Compound & Case & Functional & Remark & Result \\
\hline
hexagonal wurtzite AlN with a cation-site Si fraction of 8.33% and an anion-site C fraction of 8.33% & 0 GPa, Al$_{44}$Si$_4$C$_4$N$_{44}$ quasirandom supercell, single configuration & r²SCAN & - & low-frequency dielectric constant for E ⊥ c, clamped cell 8.10; low-frequency dielectric constant for E ∥ c, clamped cell 9.67 \\
Mg-Si co-doped wurtzite GaN with 16.7% Mg and 16.7% Si on the cation sites & (0001) film, ε$_{xx}$ = ε$_{yy}$ = +2%, single SQS cell (Ga$_{32}$Mg$_8$Si$_8$N$_{48}$) & r²SCAN & not checked against measurements & low-frequency dielectric constant for E ⊥ c, clamped cell 10.32; low-frequency dielectric constant for E ∥ c, clamped cell 10.79 \\
wurtzite ZnS doped with 16.7% Ca on the cation sites & 0 GPa, Zn$_{40}$Ca$_8$S$_{48}$ quasirandom supercell, single configuration & HSE & not checked against measurements & low-frequency dielectric constant for E ⊥ c, clamped cell 8.18; low-frequency dielectric constant for E ∥ c, clamped cell 9.15; ε$_∞$,⊥ 4.81; ε$_∞$,∥ 4.88 \\
wurtzite AlN with Mg on 25% of the cation sites and Zr on 25% of the cation sites & stress-free, one quasi-random Al24Mg12Zr12N48 cell & GGA-PBEsol & - & low-frequency dielectric constant for E ⊥ c, clamped cell 10.71; low-frequency dielectric constant for E ∥ c, clamped cell 17.64 \\